Computed values

rock-salt InSb by LAK => density of states within about 0.4 eV of the Fermi level 0.542 states/eV per atom
Rb2AgBr3Cl (Amm2, #38), neutral silver vacancy, cell size N_atoms = 28 by DFT (r2SCAN) => density of states within about 0.4 eV of the Fermi level 0.463 states/eV per atom
Hf2Nb4CN5 (P3m1, #156) by BEEF-vdW => density of states within about 0.4 eV of the Fermi level 0.322 states/eV per atom
Ti2CGe (R-3m, #166) by rMS-RPBEl => density of states within about 0.4 eV of the Fermi level 0.520 states/eV per atom
CaZrIr2 (P4/mmm, #123) by hybrid DFT (HSE06) => density of states within about 0.4 eV of the Fermi level 0.287 states/eV per atom
SrCaN4 (C2), Ba substituting for Sr, 1 in 4 by DFT (PBEsol) => density of states within about 0.4 eV of the Fermi level 0.448 states/eV per atom
L10 CoPt, substitutional manganese impurity at the cobalt site, 25% Mn-doped by mBEEF => density of states within about 0.4 eV of the Fermi level 0.668 states/eV per atom, spin polarisation near the Fermi level -29.62 %, net spin moment of the cell 11.14 μB, largest spin moment on one atom 3.795 μB
La4Rh (I4_1/amd, #141) by r²SCAN+SOC => density of states within about 0.4 eV of the Fermi level 1.153 states/eV per atom
ordered InP0.5Sb0.5 (P-1, #2) by r²SCAN+D4+SOC => density of states within about 0.4 eV of the Fermi level 0.288 states/eV per atom
Pt3In2 (P63/mmc), Ga substituting for In (site 2 of 3), 1 in 16 by MVS => density of states within about 0.4 eV of the Fermi level 0.199 states/eV per atom
YGe2 (Fddd, #70) by hybrid DFT (HSE06) => density of states within about 0.4 eV of the Fermi level 0.306 states/eV per atom
AgCu4Zn8 (C2/m, #12), neutral silver antisite on the copper site, cell size N_atoms = 26 by r²SCAN+D4 => density of states within about 0.4 eV of the Fermi level 0.195 states/eV per atom
Nb2W3Si3C8 (P3m1, #156) by r²SCAN+SOC => density of states within about 0.4 eV of the Fermi level 0.436 states/eV per atom
C15 TaCo2 (Fd-3m), Ru substituting for Ta, 1 in 8 by DFT (r2SCAN) => density of states within about 0.4 eV of the Fermi level 1.165 states/eV per atom, spin polarisation near the Fermi level -17.76 %, net spin moment of the cell 24.28 μB, largest spin moment on one atom 1.637 μB
rock-salt TiC (Fm-3m) by DFT (LDA) => density of states within about 0.4 eV of the Fermi level 0.166 states/eV per atom
layered perovskite Sr2RuO4 (I4/mmm, #139), substitutional chlorine impurity at the oxygen site (next to 2 Ru), 5% Cl-doped by hybrid DFT (HSE06) => density of states within about 0.4 eV of the Fermi level 0.158 states/eV per atom
Cu5AlP (P4/mmm, #123) by DFT (PBEsol) => density of states within about 0.4 eV of the Fermi level 0.299 states/eV per atom
Ti4TaRu (C2/m, #12) by MS-PBEl => density of states within about 0.4 eV of the Fermi level 1.126 states/eV per atom
NpB2C (R-3m, #166), substitutional phosphorus impurity at the boron site, substituted fraction x = 1/12 by hybrid DFT (HSE06) => density of states within about 0.4 eV of the Fermi level 0.211 states/eV per atom, spin polarisation near the Fermi level 28.56 %, net spin moment of the cell 21.53 μB, largest spin moment on one atom 3.313 μB
Ag2Cu3Al8 (Cmmm), Pt substituting for Ag, 1 in 4 by r²SCAN+D3(BJ)-ATM => density of states within about 0.4 eV of the Fermi level 0.241 states/eV per atom
Sr3Au2Sn2 (C2/m), neutral Sn vacancy, 28-atom cell by DFT (r2SCAN) => density of states within about 0.4 eV of the Fermi level 0.472 states/eV per atom
Mg3Hf2TiPd6 (Cmmm, #65) by r²SCAN-L => density of states within about 0.4 eV of the Fermi level 0.730 states/eV per atom
Ni15RhAl16 (Fm-3m, #225) by DFT (r2SCAN) => density of states within about 0.4 eV of the Fermi level 0.424 states/eV per atom
Ag5Cu2 (R-3m, #166), substitutional zinc impurity at the silver site (site 1 of 3), substituted fraction x = 1/20 by DFT (PBEsol) (remark: doubtful) => density of states within about 0.4 eV of the Fermi level 0.253 states/eV per atom
PdSn5 (Fmmm, #69) by hybrid DFT (HSE06) => density of states within about 0.4 eV of the Fermi level 0.397 states/eV per atom
ordered MnAs0.5Sb0.5 (P-6m2, #187), substitutional bismuth impurity at the antimony site, 11.1% Bi-doped by DFT (r2SCAN) => density of states within about 0.4 eV of the Fermi level 0.463 states/eV per atom, spin polarisation near the Fermi level 1.66 %, net spin moment of the cell 58.2 μB, largest spin moment on one atom 3.407 μB
HfCoAl5 (P4/mmm, #123), neutral aluminum antisite on the hafnium site, cell size N_atoms = 28 by WC => density of states within about 0.4 eV of the Fermi level 0.370 states/eV per atom
Co4NiSi5 (P4/m, #83), neutral nickel antisite on the cobalt site, cell size N_atoms = 30 by DFT (LDA) => density of states within about 0.4 eV of the Fermi level 0.571 states/eV per atom, spin polarisation near the Fermi level -4.84 %, net spin moment of the cell 1.61 μB, largest spin moment on one atom 0.255 μB
Pt2AgTe3 (P-3m1, #164), neutral interstitial tellurium, cell size N_atoms = 36 by DFT (PBEsol) (remark: doubtful: a label or description may not fit the structure that was computed) => density of states within about 0.4 eV of the Fermi level 0.297 states/eV per atom
MnCoP6 (C2/m) by hybrid DFT (HSE06) => density of states within about 0.4 eV of the Fermi level 0.058 states/eV per atom, spin polarisation near the Fermi level -79.36 %, largest spin moment on one atom 2.176 μB
Ti3MnFe2 (P4/mmm, #123) by DFT (r2SCAN) => density of states within about 0.4 eV of the Fermi level 0.457 states/eV per atom, spin polarisation near the Fermi level -49.61 %, largest spin moment on one atom 1.477 μB
NiAl2O4 (Fd-3m), Mg substituting for Ni, 1 in 4 by DFT (r2SCAN) (remark: doubtful: the cells may differ in a second way, such as a distortion that only some of them made, so their differences needn't come from the stated change) => density of states within about 0.4 eV of the Fermi level 0.106 states/eV per atom